Crystal & System & Functional & Remark & Result \\
\hline
vacuum-separated Hf0.5Zr0.5O2 (010) slab containing 6 cation layers and constructed from the monoclinic structure (space group P21/c) & ordered in alternate Hf and Zr planes, both in-plane lattice constants strained by -1.5%, zero adsorbate coverage & r²SCAN+rVV10 & this method missed its lab check & cation layer 1–2 spacing change vs. bulk (layer 1 on the higher-E_vac side) -7.8 %; cation layer 2–3 spacing change vs. bulk (layer 1 on the higher-E_vac side) 2.1 %; cation layer 3–4 spacing change vs. bulk (layer 1 on the higher-E_vac side) -0.6 %; cation layer 4–5 spacing change vs. bulk (layer 1 on the higher-E_vac side) 1.9 %; cation layer 5–6 spacing change vs. bulk (layer 1 on the higher-E_vac side) -7.6 % \\
vacuum-separated ZrO2 (010) slab containing 6 cation layers and constructed from the monoclinic structure (space group P21/c) & 1 H2O adsorbed on each surface per 27 Å² cell & r²SCAN+rVV10 & not checked against measurements; sensitive to the arrangement of H & cation layer 1–2 spacing change vs. bulk (layer 1 on the higher-E_vac side) -0.2 %; cation layer 2–3 spacing change vs. bulk (layer 1 on the higher-E_vac side) 0.3 %; cation layer 3–4 spacing change vs. bulk (layer 1 on the higher-E_vac side) -0.2 %; cation layer 4–5 spacing change vs. bulk (layer 1 on the higher-E_vac side) 0.3 %; cation layer 5–6 spacing change vs. bulk (layer 1 on the higher-E_vac side) 0.0 % \\
a free-standing (-111) film of 5 cation layers cut from monoclinic (P21/c) HfO2 & 1×2 cell, bare & r²SCAN+rVV10 & this method missed its lab check & (d_1,2 − d_bulk)/d_bulk for cation planes numbered from the surface (mean over both sides of the slab) 0.5 %; (d_2,3 − d_bulk)/d_bulk for cation planes numbered from the surface (mean over both sides of the slab) 0.1 % \\